r²SCAN+rVV10//rev-vdW-DF2 predicts that CH₃CHCHC on the Co/Si-terminated (110) surface of CoSi₂ (remark: the same calculation in rev-vdW-DF2 missed its lab check) has a formation energy (against CH4(g) and H2(g)) of 4.10 eV.
optB88-vdW//rev-vdW-DF2 predicts that cyclo[CCHCH2CH2CHCHCHCH] adsorbed on Al/Cu-terminated θ-CuAl2(101) (remark: the same calculation in rev-vdW-DF2 missed its lab check) has a formation energy (against CH4(g) and H2(g)) of 8.33 eV.
r²SCAN predicts that Ga on Hf's site near the interface of amorphous HfO2 on amorphous In3GaZn2O8 (1.9 Å into the amorphous HfO2 from interface 1, at a site bonded to 8 O, Fermi level at the VBM of amorphous In3GaZn2O8, against α-Ga and hcp Hf) (remark: one site in one model; includes a wider rearrangement of the stack; not converged with the cell's size; not checked against measurements) has a formation energy (charge +1) of 6.56 eV.
optB88-vdW//rev-vdW-DF2 predicts that cyclic C(CH₂CH₂)CHCHCHCH adsorbed on the Ir(100) surface (remark: the same calculation in rev-vdW-DF2 missed its lab check) has a formation energy (against CH4(g) and H2(g)) of 4.19 eV.
optB88-vdW//rev-vdW-DF2 predicts that SiCH₃ on the Si/Ti-terminated C54 TiSi₂(131) surface (a < b < c setting) (remark: the same calculation in rev-vdW-DF2 missed its lab check) has a formation energy (against CH4(g), SiH4(g) and H2(g)) of -0.68 eV.
rev-vdW-DF2 predicts that Ru/Si-terminated CsCl-type RuSi(110) precovered with 6.2 P per nm², with Ru(PF₃) adsorbed (0.97 nm² cell) (remark: this method missed its lab check on clean surfaces) has a formation energy (against Ru(s), HF(g), PH3(g) and H2(g)) of -2.30 eV and a change in adsorption energy from the clean surface (positive if weaker) of -1.09 eV.
r²SCAN+rVV10//rev-vdW-DF2 predicts that CH₂OH on the (10-15) surface of ruthenium precovered with 8.9 oxygen atoms per nm² (1.35 nm² cell) (remark: the same calculation in rev-vdW-DF2 missed its lab check on clean surfaces; the search may have missed a lower arrangement of the layer) has a formation energy (against CH4(g), H2O(g) and H2(g)) of 0.75 eV and a change in adsorption energy from the clean surface (positive if weaker) of 0.43 eV.
rev-vdW-DF2 gives SiCH₃ adsorbed on the Al/Cu-terminated (001) surface of η2-CuAl, indexed with b < c < a (remark: this method missed its lab check) a formation energy (against CH4(g), SiH4(g) and H2(g)) of -0.26 eV.
optB88-vdW//rev-vdW-DF2 gives atomic Ni adsorbed on Ni-terminated δ-Ni2Si(100) (axes b < a < c) precovered with 1.9 PF3 per nm² (1.05 nm² cell) (remark: the same calculation in rev-vdW-DF2 missed its lab check on clean surfaces) a formation energy (against Ni(s)) of 0.04 eV and a change in adsorption energy from the clean surface (positive if weaker) of 0.02 eV.
HISS predicts that an Al vacancy near the pseudomorphic Al₀.₂₅Ga₀.₇₅N/GaN(0001) interface (1.0 Å into the Al0.25Ga0.75N from interface 2, the N face, (000-1), of GaN against Al0.25Ga0.75N, at a site bonded to 4 N, Fermi level at the VBM of GaN, against fcc Al) (remark: one site in one model; the defect moves or rebonds away from this site; a hybrid's energy for a metal is a doubtful reference; not checked against measurements) has a formation energy (charge +4) of 6.60 eV, a formation energy (charge +3) of 6.82 eV and a formation energy (charge +2) of 8.38 eV.
HISS predicts that Cl interstitial in an amorphous Ga-Zn mixed oxide (Ga:Zn = 2:1 by moles of metal) (at a site where it rests at charge -1 as a chloride ion, with Cl bonded to Ga at 2.21 Å, Fermi level at the conduction band minimum, against ½Cl2) (remark: a learned potential made the glass; not checked against measurements; one site in one model) has a formation energy (charge -1) of -2.36 eV.
r²SCAN+rVV10//rev-vdW-DF2 predicts that PO on Rh(100) (remark: the same calculation in rev-vdW-DF2 missed its lab check) has a formation energy (against H2O(g), PH3(g) and H2(g)) of -2.98 eV.
r²SCAN gives V_Si near the Si₂N₂O/Si(001) interface (0.9 Å into the Si from interface 1, at a site bonded to 2 N + 2 Si, Fermi level at the VBM of Si, against Si) (remark: one site in one model; a nearby site is lower; a lower state of another sort isn't counted; includes a wider rearrangement of the stack; its rebonding leaves an atom further out short of a bond; not checked against measurements) a formation energy (charge +2) of 4.04 eV and a formation energy (charge -2) of 5.67 eV.
r²SCAN+rVV10//rev-vdW-DF2 gives NiCpN adsorbed on Al-terminated NiAl(100) (remark: the same calculation in rev-vdW-DF2 missed its lab check) a formation energy (against Ni(s), CH4(g), NH3(g) and H2(g)) of 4.96 eV.
HISS predicts that N on Si's site near the interface of pseudomorphic Si0.75Ge0.25 on Si(001) (2.4 Å into the Si from interface 1, at a site bonded to 4 Si, Fermi level at the VBM of Si0.75Ge0.25, against N2 molecules and Si) (remark: one site in one model; not checked against measurements) has a formation energy (charge +1) of 1.64 eV, a formation energy (charge 0) of 1.79 eV and a formation energy (charge -1) of 2.70 eV.
HSE predicts that V_O near the a-La₂O₃/a-HfO₂ interface (5.7 Å into the amorphous La2O3 from interface 1, at a site bonded to 4 La, Fermi level at the VBM of amorphous La2O3, against O2 molecules) (remark: one site in one model; includes a wider rearrangement of the stack; not converged with the cell's size; not checked against measurements) has a formation energy (charge -2) of 14.71 eV.